Relaxed structures from a DFT study of the gas-phase abstraction RhH(PF3)4 + O → Rh(PF3)4 + OH

They can include metastable forms and fragments. Learned potentials proposed many of the starting structures.

The products' complex (12 F, 1 H, 1 O, 4 P and 1 Rh atoms, triplet), relaxed in ωB97X-D3(BJ):
19
pbc="F F F"
Rh 0.149 0.181 -0.193
F 1.133 -2.267 1.78
P 1.608 -1.034 0.938
F 2.483 -0.35 2.036
F 2.751 -1.749 0.147
F -0.661 2.823 -1.995
P 0.482 1.818 -1.63
F 1.589 2.87 -1.3
F 0.928 1.464 -3.087
F -0.328 1.042 2.962
P -0.665 1.401 1.484
F -0.301 2.922 1.543
F -2.212 1.545 1.612
F 0.413 -2.371 -2.255
P -0.577 -1.365 -1.585
F -1.386 -0.977 -2.864
F -1.586 -2.428 -1.002
H -1.96 -2.037 1.302
O -1.861 -1.488 2.108
